Calculated properties

DFT-r2SCAN run on IrVO5 [C2/c] finished: energy of formation = -1.6 eV per atom
Boltzmann equation in r2SCAN, with N's mass set to 31 run on gallium nitride, temperature: 300, mass of: N, mass: 31.0 finished: mean lattice thermal conductivity at 300 K by the Boltzmann equation in r2SCAN, with one element's mass changed = 150.57 W/(m K), lattice thermal conductivity in its best direction at 300 K by the Boltzmann equation in r2SCAN, with one element's mass changed = 152.52 W/(m K), lattice thermal conductivity in its worst direction at 300 K by the Boltzmann equation in r2SCAN, with one element's mass changed = 146.67 W/(m K), ratio of the best direction's lattice thermal conductivity to the worst's at 300 K by the Boltzmann equation in r2SCAN, with one element's mass changed = 1.04, mean lattice thermal conductivity with one isotope of each element at 300 K by the Boltzmann equation in r2SCAN, with one element's mass changed = 157.79 W/(m K), mean width of the phonons, as a share of their frequency, at 300 K by the Boltzmann equation in r2SCAN, with one element's mass changed = 0.31 %
DFT-r2SCAN run on Sc4GeTe3 [Cmmm], (201) surface finished: work function = 3.5 eV
DFT-HSE06 run on Mg₂HgSe₃ (magnesium mercury selenide) [Imm2] finished: calculated least direct gap = 2.14 eV